pyrochlore Lu₂Ge₂O₇; r2SCAN meta-GGA; single-crystal elastic constant C11 421 GPa; single-crystal elastic constant C12 128 GPa; single-crystal elastic constant C44 121 GPa
MnSb₄O₁₂ in P1, No. 1; r2SCAN+U; single-crystal elastic constant C11 217 GPa; single-crystal elastic constant C12 102 GPa; single-crystal elastic constant C13 42.0 GPa; single-crystal elastic constant C22 261 GPa; single-crystal elastic constant C23 52.7 GPa; single-crystal elastic constant C33 286 GPa
Bi₂Ba₅P in C2/c, No. 15; r2SCAN+rVV10; single-crystal elastic constant C11 37.0 GPa; single-crystal elastic constant C12 19.5 GPa; single-crystal elastic constant C13 15.2 GPa; single-crystal elastic constant C22 31.4 GPa; single-crystal elastic constant C23 20.6 GPa; single-crystal elastic constant C33 53.2 GPa
PtNiV in Pmmm, No. 47; r2SCAN meta-GGA; single-crystal elastic constant C44 152 GPa; single-crystal elastic constant C55 70.4 GPa; single-crystal elastic constant C66 154 GPa
Sc3InO in Cmcm; r2SCAN meta-GGA; single-crystal elastic constant C11 193 GPa; single-crystal elastic constant C12 49.3 GPa; single-crystal elastic constant C13 62.3 GPa; single-crystal elastic constant C22 162 GPa; single-crystal elastic constant C23 66.4 GPa; single-crystal elastic constant C33 184 GPa
VTi₂Sr₃O₉ in C2/m, No. 12; r2SCAN+U; single-crystal elastic constant C44 114 GPa; single-crystal elastic constant C55 120 GPa; single-crystal elastic constant C66 116 GPa; single-crystal elastic constant C15 7.7 GPa; single-crystal elastic constant C25 1.6 GPa; single-crystal elastic constant C35 2.4 GPa
Ir₂V₅Nb in P4̄m2, No. 115; r2SCAN meta-GGA; single-crystal elastic constant C11 480 GPa; single-crystal elastic constant C12 135 GPa; single-crystal elastic constant C13 140 GPa; single-crystal elastic constant C33 457 GPa; single-crystal elastic constant C44 105 GPa; single-crystal elastic constant C66 105 GPa
C₃₆H₄₄ in P1̄, No. 2; r2SCAN+rVV10; single-crystal elastic constant C44 6.2 GPa; single-crystal elastic constant C55 7.6 GPa; single-crystal elastic constant C66 12.1 GPa; single-crystal elastic constant C14 2.2 GPa; single-crystal elastic constant C15 0.5 GPa; single-crystal elastic constant C16 12.4 GPa
Mg2ScNbO6 in R3; r2SCAN meta-GGA; single-crystal elastic constant C11 305 GPa; single-crystal elastic constant C12 126 GPa; single-crystal elastic constant C13 97.7 GPa; single-crystal elastic constant C33 270 GPa; single-crystal elastic constant C44 87.5 GPa; single-crystal elastic constant C14 9.5 GPa
TaZnO₃ in P1̄, No. 2; r2SCAN meta-GGA; single-crystal elastic constant C24 -2.8 GPa; single-crystal elastic constant C25 2.6 GPa; single-crystal elastic constant C26 -27.4 GPa; single-crystal elastic constant C34 -4.8 GPa; single-crystal elastic constant C35 -1.5 GPa; single-crystal elastic constant C36 -14.9 GPa
Hg₂PbS₂I₂ in P4/mbm, No. 127; r2SCAN+rVV10; single-crystal elastic constant C11 47.6 GPa; single-crystal elastic constant C12 28.6 GPa; single-crystal elastic constant C13 27.3 GPa; single-crystal elastic constant C33 40.6 GPa; single-crystal elastic constant C44 17.1 GPa; single-crystal elastic constant C66 15.4 GPa
NbZrLaN₃ in P2₁/m, No. 11; r2SCAN meta-GGA; single-crystal elastic constant C46 -8.0 GPa
Au₂IrMg₈ in C2/m, No. 12; r2SCAN meta-GGA; single-crystal elastic constant C44 40.1 GPa; single-crystal elastic constant C55 17.9 GPa; single-crystal elastic constant C66 30.9 GPa; single-crystal elastic constant C15 -8.0 GPa; single-crystal elastic constant C25 -1.2 GPa; single-crystal elastic constant C35 7.1 GPa
In₃Cu₂Ca₃ in C2/m, No. 12; r2SCAN meta-GGA; single-crystal elastic constant C44 29.0 GPa; single-crystal elastic constant C55 16.0 GPa; single-crystal elastic constant C66 42.2 GPa; single-crystal elastic constant C15 1.3 GPa; single-crystal elastic constant C25 -0.7 GPa; single-crystal elastic constant C35 -2.4 GPa
InAu₄Sr₂Si₃ in P4̄m2, No. 115; r2SCAN meta-GGA; single-crystal elastic constant C11 131 GPa; single-crystal elastic constant C12 49.6 GPa; single-crystal elastic constant C13 74.2 GPa; single-crystal elastic constant C33 132 GPa; single-crystal elastic constant C44 35.1 GPa; single-crystal elastic constant C66 30.2 GPa
Cu₁₁NiY in C2/m, No. 12; r2SCAN meta-GGA; single-crystal elastic constant C11 223 GPa; single-crystal elastic constant C12 103 GPa; single-crystal elastic constant C13 102 GPa; single-crystal elastic constant C22 198 GPa; single-crystal elastic constant C23 128 GPa; single-crystal elastic constant C33 197 GPa
C22H12N6NiS4 in P-1; r2SCAN+rVV10; single-crystal elastic constant C45 2.1 GPa; single-crystal elastic constant C46 -5.3 GPa; single-crystal elastic constant C56 4.9 GPa
ordered Ti₂Sn₀.₅Si₀.₅C in P6̄m2, No. 187; r2SCAN meta-GGA; single-crystal elastic constant C11 297 GPa; single-crystal elastic constant C12 79.7 GPa; single-crystal elastic constant C13 92.5 GPa; single-crystal elastic constant C33 306 GPa; single-crystal elastic constant C44 121 GPa
Co₁₂Hf₂P₇ in P6̄, No. 174; r2SCAN meta-GGA; single-crystal elastic constant C11 403 GPa; single-crystal elastic constant C12 164 GPa; single-crystal elastic constant C13 155 GPa; single-crystal elastic constant C33 372 GPa; single-crystal elastic constant C44 123 GPa
Y4AsTe2S in P2/m; r2SCAN+rVV10; single-crystal elastic constant C11 139 GPa; single-crystal elastic constant C12 37.7 GPa; single-crystal elastic constant C13 54.9 GPa; single-crystal elastic constant C22 139 GPa; single-crystal elastic constant C23 55.0 GPa; single-crystal elastic constant C33 125 GPa
TlPO₃ in P2₁/c, No. 14; r2SCAN meta-GGA; single-crystal elastic constant C44 15.4 GPa; single-crystal elastic constant C55 5.9 GPa; single-crystal elastic constant C66 10.5 GPa; single-crystal elastic constant C15 1.1 GPa; single-crystal elastic constant C25 3.5 GPa; single-crystal elastic constant C35 3.3 GPa
Pd₅Ge in C2/m, No. 12; r2SCAN meta-GGA; single-crystal elastic constant C44 69.6 GPa; single-crystal elastic constant C55 51.3 GPa; single-crystal elastic constant C66 24.9 GPa; single-crystal elastic constant C15 29.1 GPa; single-crystal elastic constant C25 11.5 GPa; single-crystal elastic constant C35 -37.9 GPa
Co₂Sr₂O₅ in Cm, No. 8; r2SCAN+U; single-crystal elastic constant C46 0.3 GPa
MnTa2S5 in Cmcm; r2SCAN+rVV10 (remark: elastically unstable); single-crystal elastic constant C44 -2.1 GPa; single-crystal elastic constant C55 43.9 GPa; single-crystal elastic constant C66 14.2 GPa